DFT-HSE06 run on Al on Ga's site near the interface of amorphous Al2O3 on β-Ga2O3(-201), 0.5 Å deep, β-Ga2O3 side of interface 1 (remark: one site in one model; shallow levels aren't counted) finished: stable charge across the gap of β-Ga2O3 = 0.00 e
RPBE on rescaled rev-vdW-DF2 geometries run on subsurface interstitial H under the Rh(100) surface, 1.7 H atoms/nm², most stable site 2.15 to 4.3 Å deep finished: ΔE_abs for ½ H2(g) → H(abs) (exothermic negative) = 0.36 eV
DFT-r2SCAN run on layered hexagonal ZnS doped with 16.7 cat% Mg, held flat, fully relaxed, single Zn40Mg8S48 SQS (remark: not checked against measurements) finished: E − Ewz = 302.2 meV per formula unit
PBEsol on HSE06 geometries run on monoclinic ZrO2, Os_Zr defect, charge 0, spin 1, about C1 symmetry, nucleus: Zr with 7 O at 2.05 to 2.26 Å, 3.19 Å from the atom with the most spin (remark: hardly checked against measurements for such a metal; the isotropic part is numerically unsure by about 3 MHz; the isotropic part lacks core polarization) finished: isotropic component of the ⁹¹Zr hyperfine tensor = -12.0 MHz